First-principles data

compound; space group; system; functional; remark; result
α-cristobalite SiO2(101) with 4.9 F per nm²; -; recoil ejection of O from the surface, kick 25° from the outward normal at a random open azimuth to the O atom, which has 2 O-Si bonds to the surface and lies 1.42 Å below the highest atom, 1.63 nm² cell at 0 K; PBEsol on r2SCAN geometries; not checked against measurements; unrelaxed removal energy of neutral O (all atoms fixed) 9.66 eV
polar orthorhombic (Pca21) ZrO2; -; (111) film at 0% biaxial strain, uniform polarization reversal through the tetragonal structure; DFT (r2SCAN); "the same calculation in r2SCAN+rVV10 missed its lab check; real films switch at far lower fields"; "theoretical intrinsic coercivity from the steepest slope of the polarization-reversal path, forward 10.8 MV/cm; E_c,int from the path's maximum slope, backward direction 10.6 MV/cm"
gas-phase dissociation SiCpCl2 → SiCl2 + Cp; -; -; PBE0-D3(BJ)//ωB97X-D3(BJ); not checked against measurements; bond dissociation energy at 0 K 1.41 eV
cyclo-CH2CH2CH2CH2CH2/NiAl(110) (Al/Ni termination); -; -; rev-vdW-DF2; -; "ΔZPE of adsorption -0.01 eV; net Bader charge of the adsorbate -0.08 e; work function change upon adsorption at one adsorbate per 0.94 nm² -0.24 eV; highest harmonic vibrational frequency of the adsorbate 2990 cm⁻¹"
NH3* + O* → NH2* + OH* on Mo(110) (10.7 O/nm² precoverage); -; 1.12 nm² of surface per periodic cell; rev-vdW-DF2; "not checked against measurements; the layer has a lower arrangement that the search missed"; Δ_rE for separately adsorbed species 0.22 eV
4H-SiC; P63mc; vacancy of Si, on the quasi-cubic site of Si, net spin 2 μB at charge -2 and 1 μB at charge -3; HISS; this method missed its lab check; "(2-/3-) charge transition level above the VBM 3.06 eV; (2-/3-) charge transition level below the CBM 0.62 eV"
rhombohedral GaInZnO4; R3m, #160; vanadium incorporated on the In sublattice, ordered structure, +2 charge state, defect concentration 1×10²⁰ cm⁻³, electron-phonon scattering neglected; HSE06 (partly with r2SCAN force constants) + T-matrix and Boltzmann transport; "the same calculation in r2SCAN missed its lab check on dopants that give free carriers; the defect's scattering is probably a little low; the change in the bonds probably reaches beyond the atoms calculated; the real, disordered material conducts heat much less well"; "mean phonon relaxation rate due to defect scattering at 0.5 THz 0.081 ns⁻¹; mean phonon relaxation rate due to defect scattering at 1 THz 1.1 ns⁻¹; mean phonon relaxation rate due to defect scattering at 1.5 THz 5.7 ns⁻¹; mean phonon relaxation rate due to defect scattering at 2 THz 16 ns⁻¹; mean phonon relaxation rate due to defect scattering at 3 THz 99 ns⁻¹; mean phonon relaxation rate due to defect scattering at 4 THz 110 ns⁻¹"
As DB with one Al, one Ga and one In back bond near the Al2O3/As-terminated In0.5Ga0.5As(001) interface; -; 1.0 Å into the In0.5Ga0.5As from interface 2, the lower As-terminated (001) face of In0.5Ga0.5As against Al2O3, total charge 0, reaction: As-H + H′2 → As-H′ + HH′; r2SCAN+rVV10; "one path at one site in one model; an end point may not be fully relaxed; not checked against measurements"; "initial-state energy E_IS referenced to the isolated neutral passivated dangling bond and H2(g) 0.18 eV; ΔE of the final state (reference: passivated site alone at q = 0 and free H2) 0.18 eV"
Ru(0001) with a terrace Cl coverage of 4.0 nm⁻²; -; etch step *RuCl2 + *Cl → RuCl3(g) (the Ru is an adatom, and takes Cl from the terrace), simulation cell with a 1.01 nm² cross-section parallel to the surface; RPBE//r2SCAN+rVV10; "not checked against measurements; other bonds change too; the open-shell product is less sure"; largest cumulative energy rise from any state to a later one on the reaction and desorption pathway 3.76 eV
gas-phase dissociative ionization e⁻ + GeCl2(SMe2) → GeCl2⁺ + Me2S + 2 e⁻; -; -; B2GP-PLYP-D3(BJ)//ωB97X-D3(BJ); not checked against measurements; 0 K thermochemical threshold energy 10.96 eV
Cu2O(100) with 5.6 bridging OH per nm² (a model of copper's native oxide); -; "bis(ethylcyclopentadienyl)ruthenium adsorbed on a full inhibitor layer of aniline (bound by aniline + OH* → C6H6N* + H2O; 4.2 per nm²), 1.43 nm² cell"; transition-state theory on optB88-vdW//r2SCAN+rVV10; "not checked against measurements; with estimated vibrations"; "Arrhenius activation energy for molecular desorption (250 °C) 0.80 eV; decadic logarithm of the molecular desorption rate constant in s⁻¹ at 150 °C 8.7; decadic logarithm of the molecular desorption rate constant in s⁻¹ at 250 °C 10.5; decadic logarithm of the molecular desorption rate constant in s⁻¹ at 350 °C 11.7"
gaseous TiCp2Cl; -; name: chlorobis(cyclopentadienyl)titanium; ωB97M-V//ωB97X-D3(BJ); not checked against measurements; "vertical ionization energy 6.93 eV; adiabatic ionization energy 6.90 eV; EA (vertical) 0.51 eV; electron affinity (adiabatic) 0.85 eV; VDE (anion) 0.99 eV"
the reaction MoCl5* + SiCl3* → MoCl4* + SiCl4* on Si-terminated tetragonal MoSi2(112); -; -; r2SCAN+rVV10//rev-vdW-DF2; this method puts whole depositions too far uphill; Δ_rE for separately adsorbed species 0.91 eV
α-TeO2; P41212; Ta on Te's site, with the pure elements as reservoirs; hybrid DFT (HSE06); "a hybrid suits this metal reservoir poorly; not checked against measurements"; "formation energy with the Fermi level at midgap -5.28 eV; thermodynamically stable charge state at E_F = E_VBM + E_g/2 1 e; E_f(q = +1, E_F = E_VBM) -7.38 eV; E_f(q = -1, E_F = E_VBM) -2.34 eV"
gaseous MoClI; -; name: chloroiodomolybdenum; binary-encounter-Bethe (BEB) theory on Hartree-Fock orbitals with an ωB97M-V threshold; "not checked against measurements; Hartree-Fock's electronic state may differ from DFT's"; "total ionisation cross section σ_ion for 70 eV electrons 13.1 Å²; total ionisation cross section σ_ion for 100 eV electrons 12.3 Å²; total ionisation cross section σ_ion for 200 eV electrons 9.34 Å²; total ionisation cross section σ_ion for 500 eV electrons 5.32 Å²; total ionisation cross section σ_ion for 1000 eV electrons 3.18 Å²"
gas-phase dissociative ionization e⁻ + Mo(allyl)(CO) → Mo(CO)⁺ + allyl + 2 e⁻; -; -; ωB97M-V//ωB97X-D3(BJ); "not checked against measurements; a ground state's spin is unsure"; 0 K thermochemical threshold energy 9.06 eV
hexagonal TlPdY; P-62m, #189; cell and coordinates from the r²SCAN meta-GGA; DFT (r2SCAN); -; "areal ballistic conductance for transport normal to the (0001) plane 0.567 ×10¹⁵ S/m²; areal ballistic conductance for transport normal to the (10-10) plane 0.264 ×10¹⁵ S/m²; areal ballistic conductance for transport normal to the (11-20) plane 0.263 ×10¹⁵ S/m²; areal ballistic conductance for transport normal to the (10-11) plane 0.542 ×10¹⁵ S/m²"
sigma-5 (210)[001] symmetric tilt grain boundary in fcc Cu with Sc impurity; -; 1 solute atom per 0.86 nm²; RPBE; the same calculation in r2SCAN missed its lab check; minimum segregation energy over all sites, relative to a substitutional site in bulk Cu (negative if bound) -0.74 eV
monoclinic B4C; Cm, #8; H interstitial defect; DD-RSH-CAM; "a lower state may be missing; this method missed its lab check"; "highest stable charge q 1 e; minimum stable charge state -1 e"
a-InGaZnO (In:Ga:Zn = 1:2:1); -; "O atom (bonded to 1 In, 2 Ga and 1 Zn; to 1 In and 2 Ga without the defect; 3.07 Å from the defect) at an O vacancy (charge 0; the missing O was bonded to 1 In and 2 Ga; nearest metals In at 1.6 Å, Ga at 1.7 Å, Ga at 2.1 Å, Ga at 3.5 Å and Ga at 3.7 Å)"; LAK on r2SCAN geometries; "such values missed their lab check; a learned potential made the glass"; ¹⁷O quadrupole coupling C_Q (eQV_zz/h) 3.17 MHz
α-Al2O3; -; defect pair of C incorporated on the Al sublattice and F incorporated on the O sublattice, charge 0, C1 symmetry, local vibrational mode: the highest of 2; RPBE at r2SCAN's lattice; its lab check passed, but had no case like this; harmonic frequency 949 cm⁻¹
amorphous HfO2 with 6.7 OH/nm²; -; reaction OH* + Hhfac → hfac* + H2O (Hhfac = hexafluoroacetylacetone (enol)), cell footprint 1.19 nm²; ωB97M-V//r2SCAN+rVV10; "not checked against measurements; one patch of a glass that a learned potential made"; reaction energy from the separated reactants to the separated products, with the surface annealed -1.10 eV
single Mo adatom on the Ta(110) surface; -; not reacted with the substrate; DFT (PBEsol); the same calculation in r2SCAN+rVV10 missed its lab check; adatom binding energy E_b, free-atom reference (positive = bound) 5.83 eV
Si-O bond-breaking step in wet etching of low-k SiCOH (modeled by the Si(OSiH3)2(CH3)-OSiH3 cluster) by H3PO4 in water; -; 3 additional explicit H₂O, etchant at 1 mol L⁻¹, associative reaction path; LC-ωPBE-D3(BJ)/SMD//B3LYP-D4; this method missed its lab check; "ΔG of the reactant complex vs. separated reactants (25 °C) 26.6 kJ/mol; Gibbs free energy change for forming the intermediate adduct from the separated reactants at 25 °C 86.3 kJ/mol; G_rel of transition state 2 (H transfer and Si–O bond rupture, 25 °C, zero at the isolated reactants) 83.6 kJ/mol; free energy of the product complex with respect to the isolated reactants at 25 °C 19.8 kJ/mol"
beta-Si3N4; -; defect pair of P incorporated on the Si sublattice and the N vacancy, charge -1, spin 1/2, on the N site with 3 Si at a mean 1.74 Å, about C1 symmetry, nucleus: Si with 3 N at 1.80 to 1.81 Å, 2.69 Å from the atom with the most spin; PBEsol on HSE06 geometries; this charge is never the stable one; Voronoi atomic spin population ρ 0.190 electrons
rhombohedral Sb2Te3; R-3m; N on Te's site, on the 6c site with 3 Sb neighbours at a mean 3.00 Å, with the pure elements as reservoirs; hybrid DFT (HSE06); "an unsure finite-size correction; not checked against measurements"; "formation energy with the Fermi level at midgap 2.15 eV; thermodynamically stable charge state at E_F = E_VBM + E_g/2 -1 e; E_f(q = -1, E_F = E_VBM) 2.37 eV"
wz-GaN with a cation-site Gd concentration of 25%; -; relaxed lattice parameters and positions (zero stress), one Ga36Gd12N48 SQS, no configurational averaging; DFT (PBEsol); not checked against measurements; "static relative permittivity ε_r normal to c at constant strain 12.01; static dielectric constant along c at fixed strain 14.53"
GaN (P63mc) at a doping level of 1.2×10²¹ cm⁻³ (2.78% substitution of N by S); -; neutral dopants arranged periodically, fixed undoped r2SCAN cell, without spin-orbit interaction; LAK on r2SCAN geometries; not checked against measurements; E_F − E_C (undoped host with the same number of electrons in jellium) 1.304 eV
single Ag adatom on the Al(111) surface; -; -; r2SCAN+rVV10; -; "minimum adatom–Al distance at the TS of the lowest-barrier hop 2.51 Å; adatom z coordinate at the saddle point of the easiest hop, with the clean surface's topmost atom at z = 0 1.93 Å; absolute Hirshfeld spin moment of the adatom at the saddle point of the easiest hop 0.00 μB"
a-InGaZnO (In:Ga:Zn = 1:3:2); -; "Ga atom (bonded to 4 O; 2.51 Å from the defect) at interstitial H (charge -1; as a hydroxyl; nearest metals Ga at 2.5 Å, Zn at 2.5 Å, Ga at 2.6 Å, In at 3.0 Å and Zn at 3.4 Å)"; DFT (r2SCAN); "such values missed their lab check; a learned potential made the glass; metals trap two of the electrons, and in HSE06 such forms are almost never as stable as charge +1"; "⁷¹Ga NMR quadrupolar coupling parameter C_Q 25.2 MHz; η_Q 0.30"
gaseous Li(MeCp); -; name: (methylcyclopentadienyl)lithium; PBE0-D3(BJ)//ωB97X-D3(BJ); not checked against measurements; "vertical ionization energy 7.61 eV; adiabatic ionization energy 7.21 eV"
reaction Ti(CH3)2(Cp)* → Ti(CH3)2* + (Cp)* on Si-terminated C54-TiSi2(111); -; -; rev-vdW-DF2; "this method missed its lab check; the path may rise further; only an estimate, as no saddle converged"; E_a from the adsorbed reactant 1.10 eV